Simulation summary

Al2O3(0001) (α phase, clean surface), surface O atom (bonded to 3 Al, and to Ti of the adsorbate; 0.1 Å below the adsorbate-free surface's top heavy atom; one of 3 alike) beside intact adsorbed Ti(OiPr)4, θ = 0.73 nm⁻² by r²SCAN+rVV10 → length of the shortest oxygen–aluminum bond 1.77 Å, largest bonded O–Al distance 1.95 Å, bond length between surface O and adsorbate Ti 2.30 Å